First-principles data

Formula & Symmetry & Functional & Result \\
\hline
CaCoRuP$_2$ & I$\bar{4}$m2 & r2SCAN & 3d-projected local density of states at the Fermi level per eV per calcium atom 0.31; 3d-projected local density of states at the Fermi level per eV per cobalt atom 0.44; 4d-projected local density of states at the Fermi level per eV per ruthenium atom 0.37; 3p-projected local density of states at the Fermi level per eV per phosphorus atom 0.24 \\
Sc$_6$P$_2$S & P2$_1$/c & r2SCAN & 3d-projected local density of states at the Fermi level per eV per scandium atom 1.13; 3p-projected local density of states at the Fermi level per eV per phosphorus atom 0.083; 3p-projected local density of states at the Fermi level per eV per sulfur atom 0.065 \\
Ag$_4$InF$_8$ & R$\bar{3}$m & r2SCAN & 4d-projected local density of states at the Fermi level per eV per silver atom 0.92; 5s-projected local density of states at the Fermi level per eV per indium atom 0.001; 5p-projected local density of states at the Fermi level per eV per indium atom 0.004; 2p-projected local density of states at the Fermi level per eV per fluorine atom 0.23 \\
GdNi$_2$SiH & Cmcm & r2SCAN & 5d-projected local density of states at the Fermi level per eV per gadolinium atom 0.40; 4f-projected local density of states at the Fermi level per eV per gadolinium atom 0.025; 3d-projected local density of states at the Fermi level per eV per nickel atom 0.33; 3p-projected local density of states at the Fermi level per eV per silicon atom 0.32; 1s-projected local density of states at the Fermi level per eV per hydrogen atom 0.021 \\